Simulation summary

[PET-OMAD-S (machine-learned potential)] ordered Mg₀.₅Cd₀.₅PtIn [P4̄m2]: K0 = 91 GPa
[PBEsol] Co₄CdInGe₄ [C2/m]: K0 = 134 GPa
[PBEsol] Hf₄AuGaN₂ [P6̄m2]: K0 = 179 GPa
[PET-OMat-S (machine-learned potential)] Sc₂Ag₃ [I4/mmm]: K0 = 80 GPa
[HSE06+D3(BJ)] HfOHI [R-3m]: K0 = 65 GPa
[SevenNet-l3i5 (machine-learned potential)] CeTaSbO [P4/nmm]: K0 = 91 GPa
[PBEsol] LiCdIrH6 [F-43m]: K0 = 69 GPa
[BEEF-vdW] CoAl3 [P4/mmm]: K0 = 109 GPa
[PET-OMat-S (machine-learned potential)] Sc2Co3PtAg2 [Fmmm]: K0 = 126 GPa
[PBEsol] Hf₃TaCN₃ [Pm3̄m]: K0 = 292 GPa
[HSE06] Na5Ge2 [R-3m]: K0 = 21 GPa
[MACE-MPA-0 (machine-learned potential)] NbPdGe [I4/mmm]: K0 = 178 GPa
[PBEsol] BeCd₃Te₃Se [R3m]: K0 = 48 GPa
[PBEsol] Ba₂AgN [R3m]: K0 = 34 GPa
[PBEsol] SrZn₄Si₃ [P4/mmm]: K0 = 77 GPa
[HSE06] Pd₂AuAl [P4/mmm]: K0 = 158 GPa
[PBEsol] BaIrGe₂ [R3̄m]: K0 = 85 GPa
[HSE12s] Cs₂GeF₄Br₂ [I4/mmm]: K0 = 12 GPa
[HSE06] AgCo₂Al₃ [P4/mmm]: K0 = 144 GPa
[HSE06] Zr₃AuN [Pm3̄m]: K0 = 174 GPa
[PBEsol] ordered Mg₀.₅Cd₀.₅GeAs₂ [I4̄]: K0 = 59 GPa
[MACE-MPA-0 (machine-learned potential)] RhCuAl₂ [P4/mmm]: K0 = 171 GPa
[MACE-MPA-0 (machine-learned potential)] RbTaO₃ [R3̄]: K0 = 61 GPa
[MACE-MPA-0 (machine-learned potential)] Ag₂AsGaO₄ [P3̄m1]: K0 = 111 GPa